Q: What does HSE06 hybrid DFT give for intermetallic CdNi2Ga (No. 123) (remark: without LO-TO splitting)?
A: The highest zone-center phonon frequency is 221 cm⁻¹.

Q: What does PET-OMAD-S+D3(BJ) (machine-learned potential) give for GaBP2 (No. 156) (+3% (0001) biaxial strain, out-of-plane dimension fixed) (remark: without LO-TO splitting)?
A: The highest zone-center phonon frequency is 708 cm⁻¹.